Simulation summary

[r2SCAN+rVV10 on rescaled r2SCAN geometries] V2AlC (P63/mmc), B trapped at a vacancy of C, B next to 6 V (remark: not checked against measurements): ZPE-uncorrected E_bind(B_i–vacancy) with attraction taken as positive = 3.72 eV, B–vacancy binding energy (relative to interstitial B, positive for attraction, with r2SCAN ZPE correction) = 3.68 eV